DFT results

[DD-RSH-CAM] ScTlSe2O8 in P-3m1: theoretical band gap E_g = 6.9 eV
[SevenNet-l3i5 (machine-learned potential)] Ta3CrAl2C2 in P3m1: ΔE_f = -0.4 eV atom⁻¹